| Compound | Space group | System | Theory | Calculated electronic band gap [eV] |
|---|---|---|---|---|
| HfZrVS6 | Cm | sheet, 2 layers | HSE06+D3(BJ) | 0.87 |